DFT results

Task: estimate the optB88-vdW//rev-vdW-DF2 result for the formation of Mo(HF)NF2* from Mo(NH)F3* on the Mo/N-terminated (001) surface of β-Mo2N (remark: the same calculation in rev-vdW-DF2 missed its lab check).
Answer: barrier height from the adsorbed reactant to the transition state 2.17 eV

Q: What does RPBE//rev-vdW-DF2 give for Al(CH3)2Cl(a) → Al(CH3)2(a) + Cl(a) on NiAl(110)-Al/Ni (remark: the saddle has no imaginary mode on a rigid slab)?
A: The barrier height from the adsorbed reactant to the transition state is 0.31 eV and the apparent activation barrier, referenced to the gas-phase reactant is 0.05 eV.

Q: What does optB88-vdW//rev-vdW-DF2 give for the dissociation of adsorbed CH3C(CH)OH into adsorbed CH3C(CH)O and H on Ir(111) (remark: the same calculation in rev-vdW-DF2 missed its lab check)?
A: The barrier height from the adsorbed reactant to the transition state is 0.54 eV.

Task: estimate the r2SCAN+rVV10//rev-vdW-DF2 result for the reaction Ru(PhEt)(chd)* → Ru(cyclo[CH2CHCHCHCHCH])(PhEt)* + H* on Ru(0001) precovered with 5.0 O per nm² (1.59 nm² cell, PhEt: ethylbenzene, chd: 1,3-cyclohexadiene) (remark: the same calculation in rev-vdW-DF2 missed its lab check on clean surfaces' barriers).
Answer: barrier height from the adsorbed reactant to the transition state 1.57 eV and transition-state energy relative to that on the clean surface, both referenced to the gas phase 0.41 eV

Task: estimate the rev-vdW-DF2 result for dissociation of adsorbed Rh(cyclo[C(CHCH3)CHCHCHCH]) into Rh* and cyclo[C(CHCH3)CHCHCHCH]* on Rh(111) (remark: this method missed its lab check).
Answer: barrier height from the adsorbed reactant to the transition state 0.33 eV

Task: estimate the RPBE//rev-vdW-DF2 result for the surface reaction SiClCH3* → SiCH3* + Cl* on the Ni-terminated δ-Ni2Si(100) surface (axes b < a < c).
Answer: barrier height from the adsorbed reactant to the transition state 0.07 eV

Task: estimate the rev-vdW-DF2 result for the reaction SiCl2F2* → SiClF2* + Cl* on Si-terminated MnP-type RhSi(011) (axes b < a < c) (remark: this method missed its lab check).
Answer: barrier height from the adsorbed reactant to the transition state 0.74 eV and apparent activation barrier, referenced to the gas-phase reactant 0.36 eV

Task: estimate the optB88-vdW//rev-vdW-DF2 result for the reaction H2* → 2 H* on Si-terminated tetragonal MoSi2(112) precovered with 12.1 Si per nm² (1.24 nm² of surface per periodic cell) (remark: the same calculation in rev-vdW-DF2 missed its lab check on clean surfaces' barriers; the surface itself rearranges; the layer rearranges into a lower form than its reference).
Answer: barrier height from the adsorbed reactant to the transition state 0.77 eV, reverse E_a relative to isolated adsorbed products 1.90 eV and apparent activation barrier, referenced to the gas-phase reactant 0.68 eV

Task: estimate the r2SCAN+rVV10//rev-vdW-DF2 result for the reaction Al(acac)(CH3)2* → Al(acac)(CH3)* + CH3* on Mo(111) (acac: acetylacetonate) (remark: the same calculation in rev-vdW-DF2 missed its lab check).
Answer: barrier height from the adsorbed reactant to the transition state 0.71 eV and apparent activation barrier, referenced to the gas-phase reactant -2.89 eV

Q: What does rev-vdW-DF2 give for F atom transfer from adsorbed SiFCH3 to the Si-terminated Mo3Si(110) surface, leaving SiCH3* (remark: this method missed its lab check)?
A: The barrier height from the adsorbed reactant to the transition state is 0.47 eV.

Task: estimate the r2SCAN+rVV10//rev-vdW-DF2 result for Ni(CO)3* → Ni(CO)2* + CO* on Ni/Si-terminated NiSi(111) (remark: the same calculation in rev-vdW-DF2 missed its lab check).
Answer: barrier height from the adsorbed reactant to the transition state 0.00 eV

Q: What does r2SCAN+rVV10//rev-vdW-DF2 give for the dissociation of adsorbed CH2CNHC into adsorbed CH2CNC and H on Ni(111) (remark: the same calculation in rev-vdW-DF2 missed its lab check)?
A: The barrier height from the adsorbed reactant to the transition state is 1.23 eV.

Q: What does RPBE//rev-vdW-DF2 give for TiNCl3(a) → TiNCl2(a) + Cl(a) on TiN(100)-N/Ti?
A: The barrier height from the adsorbed reactant to the transition state is 0.59 eV.

Q: What does RPBE//rev-vdW-DF2 give for the reaction IrH* → Ir* + H* on Si-terminated IrSi(011) (axes b < a < c)?
A: The barrier height from the adsorbed reactant to the transition state is 0.73 eV.

Q: What does rev-vdW-DF2 give for the dissociation of adsorbed Co(CO)3(NO) into adsorbed Co(CO)3 and NO on the Si-terminated CoSi2(111) surface precovered with 16.1 silicon atoms per nm² (1.12 nm² of surface per periodic cell) (remark: this method missed its lab check on clean surfaces' barriers)?
A: The barrier height from the adsorbed reactant to the transition state is 0.99 eV, the reverse E_a relative to isolated adsorbed products is 0.64 eV and the apparent activation barrier, referenced to the gas-phase reactant is 0.22 eV.

Task: estimate the RPBE//rev-vdW-DF2 result for H loss from cyclo[CH2CHCHCH2CHCHCHCH]* to the surface, giving cyclo[CH2CHCHCHCHCHCHCH]* + H*, on Cu(111) (remark: the reactant is unbound in this method, so this means little).
Answer: barrier height from the adsorbed reactant to the transition state 0.65 eV

Task: estimate the r2SCAN+rVV10//rev-vdW-DF2 result for SiBr2CH3* → SiBrCH3* + Br* on Si-terminated TiSi(210) (b < c < a) (remark: the same calculation in rev-vdW-DF2 missed its lab check).
Answer: barrier height from the adsorbed reactant to the transition state 0.11 eV

Task: estimate the optB88-vdW//rev-vdW-DF2 result for the reaction Al(hfac)Cl* → Al(hfac)* + Cl* on Al-terminated θ-CuAl2(001) (hfac: hexafluoroacetylacetonate) (remark: the same calculation in rev-vdW-DF2 missed its lab check).
Answer: barrier height from the adsorbed reactant to the transition state 0.78 eV

Q: What does r2SCAN+rVV10//rev-vdW-DF2 give for the reaction Ti(C2H5)Br3* → Ti(C2H4)Br3* + H* on Al-terminated Al3Ti(110) (remark: the same calculation in rev-vdW-DF2 missed its lab check)?
A: The barrier height from the adsorbed reactant to the transition state is 1.51 eV.

Task: estimate the RPBE//rev-vdW-DF2 result for the reaction W((CH3)3CN)2(N(CH3)2)* → W((CH3)3CN)(N(CH3)2)* + (CH3)3CN* on W(110).
Answer: barrier height from the adsorbed reactant to the transition state 1.58 eV